At the r²SCAN+rVV10//rev-vdW-DF2 level, the reaction Mo(N(CH3)2)4(g) + 8/7 HCHO(g) → Mo(s) + 24/7 HN(CH3)2(g) + 4/7 HCN(g) + 8/7 CO(g) + 4/7 CH3(g) (remark: this method missed its lab check, putting depositions too far uphill) shows an electronic energy of reaction of 0.92 eV, a reaction free energy at 200 °C with each gas at 1 bar of -1.83 eV, a reaction free energy at 300 °C with each gas at 1 bar of -2.38 eV and a reaction free energy at 400 °C with each gas at 1 bar of -2.92 eV.
At the optB88-vdW//rev-vdW-DF2 level, the reaction RuOF4(g) + 2 H2O(g) → Ru(s) + 3/2 O2(g) + 4 HF(g) (remark: this method missed its lab check, putting depositions too far uphill) shows an electronic energy of reaction of 2.79 eV, a reaction free energy at 200 °C with each gas at 1 bar of 1.06 eV, a reaction free energy at 300 °C with each gas at 1 bar of 0.73 eV and a reaction free energy at 400 °C with each gas at 1 bar of 0.40 eV.